DFT results

crystal & symmetry & system & method & result \\
\hline
Pt$_2$In & P6$_3$/mmc & 5 GPa & r²SCAN & lattice constant a 4.514 Å; lattice constant c 5.609 Å; density 16.95 g/cm³; mean distance to the nearest neighbour 2.672 Å; shortest distance from In to its first shell of neighbours 2.606 Å; longest distance from In to its first shell of neighbours 2.959 Å \\
Cs2RhF5 & P4/mmm & - & SCAN+rVV10 & largest spin moment on one atom 0.000 μB \\
Ag3NbSeTe3 & Ima2 & Cm order with 42% unlike pairs & HLE16 & hole mass (harmonic mean over directions) 0.833 m_e \\
RhGe$_2$ & Fm$\bar{3}$m & - & GGA-PBEsol & bulk modulus 142 GPa \\